Simulation summary

According to PBEsol+SOC, Co$_{3}$Ru$_{2}$ [#123] has a net magnetic moment μ of 0.72 μB per atom.